Computed values

AlGa₃P₂As₂ in R3m
functional: r²SCAN
ΔEf: -0.52 eV atom⁻¹

Sc₂PdSi₂ in C2/m, uniaxial [001] strain of +1.2%
functional: HSE
strain energy per atom: 1.312 meV/atom
axial stress under uniaxial loading (tensile positive): 2.007 GPa

MgHg₃Se₂Te₂ in Cmm2
functional: r²SCAN
remark: doubtful: the gap is so narrow that the bands may be inverted
effective mass of electrons: 0.03 m_0

Ag₈Pb in I4/mmm
functional: r²SCAN
bulk modulus B: 89 GPa

KIn3P2Te2 in P-4m2
functional: r²SCAN
hole effective mass mh* harmonically averaged over directions: 0.918 m_0

LuCu6O8 in Fm-3m
functional: r²SCAN
volume per atom: 12.9 Å3/atom

Cd₂HgZn₂Te₅ in I4̄m2
functional: HSE
computed lowest direct band-gap energy E_dir: 1.449 eV

SeOCl₂ in P2₁/m
functional: r2SCAN+D3(BJ)
computed Eg: 3.19 eV

Na2CoNiO4 in C2/m
functional: MACE-MPA-0 (machine-learned potential)
shear modulus (VRH average): 61.18 GPa
VRH-averaged elastic modulus E: 154.2 GPa
Poisson's ratio (Hill): 0.260
polycrystalline P-wave velocity: 6.393 km/s
transverse acoustic velocity vT in polycrystalline form: 3.641 km/s
Debye characteristic temperature from elastic data: 554.9 K

LaAg₂InO₂Se₂ in P4mm, with the lattice vectors of LaAg₂BiO₂Se₂
functional: PBE0
computed lowest direct band-gap energy E_dir: 0.611 eV

YbPt₅ in Cm
functional: GGA-PBEsol
remark: doubtful: the average over energy may be far from the value at the Fermi level itself, and can even change the other way
DOS within ~0.2 eV of EF: 3.098 states/eV per atom

Zr₄PtCu in I422
functional: OFR2
ΔEf: -0.47 eV atom⁻¹